Simulation summary

Y3Pt4Zn4 intermetallic [Immm]
functional: r²SCAN
volume per atom: 19 Å3/atom

Al2O3 (aluminum oxide) [P21/c]
functional: r²SCAN
m_e*: 0.40 m_0

Ta2Pd3Se8 (tantalum palladium selenide) [Pbam]
functional: HSE06
calculated minimum direct band gap: 1.30 eV
calculated E_g^SOC: 1.23 eV
calculated direct band gap with SOC: 1.28 eV

ZnIn2Ga intermetallic [R3m]
functional: r²SCAN
modulus of rigidity (G): 9.7 GPa
E: 27.1 GPa
Poisson's ratio: 0.40
crystal density: 6.70 g/cm³
inverse volume compressibility: 42.5 GPa
universal anisotropy index A^U: 0.21

Ra2UO3N [Immm]
functional: r²SCAN
m*_DOS (electrons): 1.4 m_0
N_C (300 K): 4.3e+19 cm^-3
CB1–CB2 separation within the CBM spin channel: 0.06 eV
hole density-of-states effective mass: 32 m_0
effective density of states for holes at T = 300 K: 4.5e+21 cm^-3
valence-band separation E_v1 − E_v2 within the VBM spin channel: 0.78 eV

BaPtRuO6 (barium platinum ruthenium oxide) [P312]
functional: r²SCAN
logarithmic volume derivative of the magnetic moment: 0.14
inverse volume compressibility: 89.2 GPa

La2Mg4PtAg [Amm2]
functional: r²SCAN
elastic stiffness C11: 74.2 GPa
elastic stiffness C12: 48.2 GPa
elastic stiffness C13: 29.9 GPa
elastic stiffness C22: 77.5 GPa
elastic stiffness C23: 46.5 GPa
elastic stiffness C33: 98.5 GPa

MoCrCoIr intermetallic [Pmmm], 193Ir Mössbauer effect
functional: r²SCAN
Ir Mössbauer isomer shift with respect to iridium metal: 1.61 mm/s

VNi9Ga2 intermetallic [P4/mmm]
functional: r²SCAN
volume per atom: 11 Å3/atom

Y2InGe (yttrium indium germanide) [P21/m]
functional: r²SCAN
ΔE_f: -0.8 eV per atom

Fr2LiMnH6 (francium lithium manganese hydride) [P-3m1]
functional: r²SCAN
principal EFG component V_zz at the Mn site: -13.0 ×10²¹ V/m²
(V_xx − V_yy)/V_zz at the Mn site: 0.00
magnitude of e²qQ/h at the Mn site: 104 MHz
highest ν_NQR(Mn): 31.2 MHz
principal EFG component V_zz at the H site: 0.73 ×10²¹ V/m²
(V_xx − V_yy)/V_zz at the H site: 0.05

Sr3Mg7Au4 intermetallic [C2/m]
functional: r²SCAN
reflectivity at 450 nm: 69 %
reflectivity at 550 nm: 74 %
reflectivity at 633 nm: 75 %
reflectivity at 650 nm: 75 %